Task: estimate the r²SCAN+rVV10 result for SnCl₄ adsorbed on the clean α-Al₂O₃(0001) surface (intact molecule, surface coverage 0.73 nm^-2) (remark: partly dissociated, with a bond stretched by over 18%; at best metastable, as a reacted form is lower in r2SCAN+rVV10).
Answer: d_min(Cl_ads-Al_surf) 2.20 Å, d_min(Sn_ads-O_surf) 2.12 Å and largest change in d(Sn–Cl) from the free to the adsorbed molecule 0.549 Å

Q: What does r²SCAN on r²SCAN+rVV10 geometries give for one Ne atom in amorphous HfO2 (at one cell's lowest site, centred 2.07 Å from the nearest atom of the undisturbed glass, closest contact Ne to O 2.30 Å) (remark: not checked against measurements; a learned potential made the glass)?
A: The incorporation energy E_inc (free-gas reference, negative means bound) is 0.83 eV.

Q: What does r²SCAN+rVV10//rev-vdW-DF2 give for scission of SiF₃I* into SiF₃* and I* on the (011) face of PtSi terminated by Si (axes b < a < c) (remark: not checked against measurements)?
A: The ΔE_rxn (species adsorbed separately) is -1.73 eV.

Q: What does rev-vdW-DF2 give for EtNH2 adsorbed on bare NiAl(110) (intact molecule, surface coverage 1.08 nm^-2) (remark: the same calculation in r2SCAN+rVV10 missed its lab check)?
A: The E_slab+ads − E_slab − E_ads,free is -1.11 eV.

Task: estimate the PBEsol on HSE06 geometries result for Ti on Zr's site in monoclinic ZrO2 (P21/c) (charge -2, spin 1, about C1 symmetry, nucleus: Zr with 7 O at 1.98 to 2.32 Å, 3.93 Å from the atom with the most spin) (remark: hardly checked against measurements for such a metal; the isotropic part is numerically unsure by about 3 MHz; the isotropic part lacks core polarization).
Answer: isotropic hyperfine parameter a for zirconium-91 2.14 MHz

Q: What does transition-state theory on HSE06-D3(BJ)//r²SCAN+rVV10 give for Mo(CO)6 adsorbed on a full inhibitor layer of trichloro(propyl)silane (bound by Si(nPr)Cl3 + H* → SiC3H7Cl2* + HCl; 2.6 per nm²) on amorphous Si3N4 with 4.3 NH2 and 4.3 NH per nm² (1.16 nm² cell, gas at 10 Pa) (remark: not checked against measurements; one patch of a glass that a learned potential made; the slab has a lower form; with estimated vibrations)?
A: The log10 of the equilibrium site occupancy (fraction of sites) by the intact molecule at 250 °C, neglecting reactions is -7.0.

Task: estimate the optB86b-vdW result for a parallel bilayer of MgCl2 on H-MoTe2 in AbA CaB stacking (stacking sequence read from the bottom up, capital letters denote anions, lattice-matched by strain) (remark: not checked against measurements; sensitive to the choice of valence shells).
Answer: stacking energy referenced to AbA BcA 7.66 meV per unit cell and interlayer spacing d (between the facing atomic planes) 3.461 Å

Task: estimate the PBE0-D3(BJ)/SMD//B3LYP-D4 result for aqueous Ga-N scission with HBr as the etching species (GaCl₂(H₂O)-NH₂ cluster for GaN) (3 extra explicit H2O, [preassociated etchant] = 1 M, via initial coordination of the entering group to the metal) (remark: this method missed its lab check; includes the metal's uptake of water; the metal may hold too few waters).
Answer: Gibbs free energy of the reactant complex relative to the separated reactants at 25 °C -9.9 kJ mol⁻¹, ΔG‡(TS1) vs. separated reactants (Ga–Br formation, 25 °C) 21.3 kJ mol⁻¹, G(intermediate) − G(separated reactants) at 25 °C (bond intact, new non-aqua ligand on the metal) -9.7 kJ mol⁻¹, ΔG_TS2 (Ga-N breaking + H transfer, T = 25 °C, relative to the free reactants) 42.8 kJ mol⁻¹ and ΔG of the product complex vs. separated reactants (25 °C) -25.3 kJ mol⁻¹

Task: estimate the HSE result for an O vacancy (V_{O}) in rutile titanium(IV) oxide (charge 0, spin 1, about C1 symmetry, nucleus: O with 3 Ti at 1.87 to 2.03 Å, 2.03 Å from the atom with the most spin, the higher in isotropic coupling's size of 2 such).
Answer: PAW-sphere p spin population of the atom -0.008 electrons

Q: What does PBEsol on rescaled r²SCAN geometries give for the C-O pair (interstitial C and interstitial O) in Cu (Fm-3m) (108-site supercell, 2.75 Å apart, sharing 2 host neighbours, C beside 6 Cu, O beside 6 Cu) (remark: not checked against measurements)?
A: The binding energy E_b (positive values indicate an attractive interaction) is -0.131 eV.

Task: estimate the HSE result for polar orthorhombic (Pca2_1) HfO₂, Al on 6.25% of cation sites, Ce on 3.12% of cation sites, compensating O vacancies on 1.56% of O sites (stress-free, one Hf₂₉Al₂CeO₆₃ SQS, monodomain, 1 = long axis, 3 = polarization direction with fluorite as the nonpolar reference) (remark: not checked against measurements).
Answer: C44 88 GPa, C55 63 GPa and C66 111 GPa

Q: What does rev-vdW-DF2//r²SCAN+rVV10 give for the reaction Hthd → thd* + H* (by O-H scission, with the H going to the surface's N; Hthd = 2,2,6,6-tetramethyl-3,5-heptanedione (enol)) on bare TiN(100) (1.78 nm² cell) (remark: r2SCAN+rVV10 missed its lab check on barriers; a structure isn't fully relaxed; the path was followed in a higher electronic state)?
A: The activation energy from the adsorbed state is 0.82 eV and the transition-state energy referenced to the reactants at infinite separation is -0.99 eV.

Q: What does DFT-LDA give for Be-substituted polar orthorhombic ZrO₂ with Be on 3.12% of cation sites and 1.56% of the O sites vacant to compensate it (Zr₃₁BeO₆₃ SQS (one configuration), (111) film, in-plane strain +2% biaxial, single domain, long axis labelled 1, polarization axis labelled 3 with its sense taken from the fluorite parent) (remark: not checked against measurements)?
A: The C44 is 71 GPa, the C55 is 51 GPa and the C66 is 89 GPa.

Task: estimate the r²SCAN + transition-state theory result for hydrogen interstitial (H_i) in amorphous Ga-Zn oxide with Ga:Zn = 5:1 (N = 174 atoms, sample 8) (remark: a learned potential made the glass; the activation energy is too high, to judge by measurements).
Answer: log10 of the defect diffusion coefficient in cm²/s for charge state +1 at 100 °C -17.4, log10 of the defect diffusion coefficient in cm²/s for charge state +1 at 200 °C -13.9, log10 of the defect diffusion coefficient in cm²/s for charge state +1 at 300 °C -11.6 and log10 of the defect diffusion coefficient in cm²/s for charge state +1 at 400 °C -10.0

Task: estimate the PBEsol + Boltzmann transport with a constant relaxation time result for BaGa₂Pt₂ (P2₁/c) (r2SCAN-relaxed structure, b < c < a) (remark: the same calculation in r2SCAN missed its lab check on Hall coefficients for a constant mean free path; a component's sign depends on the scattering that is assumed; so anisotropic that a polycrystal's value can lie far from the mean).
Answer: low-field ordinary Hall constant at 295 K, averaged over field directions (positive if hole-like) 8.45 ×10⁻¹⁰ m³/C

Q: What does HSE06 on r²SCAN geometries give for an O atom (bonded to 2 In, 1 Ga and 1 Zn; to 2 In and 1 Ga without the defect; 3.04 Å from the defect) at an O vacancy holding two H (charge 0; as two H on metals; the missing O was bonded to 2 In, 1 Ga and 1 Zn; nearest metals Zn at 1.9 Å, Ga at 2.1 Å, In at 2.5 Å, In at 3.1 Å and In at 3.6 Å) in a-In–Ga–Zn–O with cation ratio In:Ga:Zn = 3:2:1 (remark: such values missed their lab check; a learned potential made the glass)?
A: The C_Q (e²qQ/h) of ¹⁷O is 3.84 MHz.

Task: estimate the ωB97M-V//ωB97X-D3(BJ) result for the gas-phase dissociative ionization e⁻ + HfCpH3 → HfH3 + Cp⁺ + 2 e⁻ (remark: not checked against measurements).
Answer: minimum energy thermochemically required for the reaction at 0 K 13.31 eV

Task: estimate the LAK on r²SCAN geometries result for a Zn atom (bonded to 4 O; 3.04 Å from the defect) at interstitial H (charge +1; as a hydroxyl; nearest metals In at 2.3 Å, Zn at 2.5 Å, In at 2.6 Å, Zn at 3.0 Å and In at 3.1 Å) in a-In–Ga–Zn–O with cation ratio In:Ga:Zn = 2:1:3 (remark: such values missed their lab check; a learned potential made the glass; the sign means little, as η is near 1).
Answer: nuclear quadrupole coupling constant C_Q of ⁶⁷Zn 22.5 MHz

Q: What does HISS give for interstitial O in amorphous In-Zn oxide (In:Zn = 2:1) (at a site where it rests at charge 0 as a peroxide ion, with O bonded to In at 2.21 Å, In at 2.27 Å, In at 2.27 Å, and O bonded to In at 2.09 Å, In at 2.36 Å, In at 2.64 Å) (remark: a learned potential made the glass; not checked against measurements, and a related check on crystals missed; a single hole may be bound too weakly; one site in one model)?
A: The effective correlation energy U_eff is -1.04 eV.

Task: estimate the LAK ΔSCF on r²SCAN geometries result for a metal with a share of the trapped electrons at an O vacancy holding one H (charge -1; with two electrons trapped on metals) in amorphous In-Ga-Zn oxide (In:Ga:Zn = 4:1:1) (remark: not checked against measurements; a learned potential made the glass; most sites may ionize in a larger cell; some sites aren't minima in HSE06; some sites include a lasting rearrangement of the glass; most sites are probably less stable than at charge +1).
Answer: 1-sigma scatter of the In 3d core-electron binding energy shift (ΔCEBE) across 13 sites where the atom concerned is indium 0.24 eV

Task: estimate the r²SCAN with semicore states result for an O atom (bonded to 1 Ga and 3 Zn at 1.81 to 2.19 Å) in glassy InGaZnO₄ (defect-free, melt-quenched sample 1) (remark: such values missed their lab check; a learned potential made the glass).
Answer: C_Q (e²qQ/h) of ¹⁷O -3.39 MHz

Task: estimate the HSE result for O-vacancy defect near the interface of an amorphous Al₂O₃ film on amorphous InGa₃Zn₂O₈ (layer: amorphous Al₂O₃, distance from interface 2: 1.9 Å, bonded atoms: 2 Al, Fermi level: VBM of a-InGa₃Zn₂O₈, reference: O₂ molecules) (remark: one site in one model; not converged with the cell's size; not checked against measurements).
Answer: defect formation energy E_f for q = 0 5.66 eV

Q: What does detailed balance with unit sticking on rev-vdW-DF2 give for AlH2Cp adsorbed on Al-terminated Al3Ta(110) (remark: this method missed its lab check on binding energies)?
A: The base-10 logarithm of the desorption rate constant in s⁻¹ at 200 °C is -7.7, the base-10 logarithm of the desorption rate constant in s⁻¹ at 300 °C is -3.2 and the base-10 logarithm of the desorption rate constant in s⁻¹ at 400 °C is -0.1.

Q: What does ωB97X-D3(BJ) give for the transition state of the gas-phase reaction Si(CH3)2(N(CH3)2)2 + C6H5OH → Si(CH3)2(OC6H5)(N(CH3)2) + HN(CH3)2 (singlet path; second reactant: a molecular model of a phenolic hydroxyl; surface modeled: an oxidised carbon mask, or a resist)?
A: The breaking Si–N bond length is 1.91 Å, the Mayer bond order of the breaking Si–N bond is 0.72, the breaking H–O bond length is 1.60 Å, the Mayer bond order of the breaking H–O bond is 0.16, the bond-forming Si···O distance is 2.42 Å and the Mayer's bond order for the nascent silicon-oxygen bond is 0.25.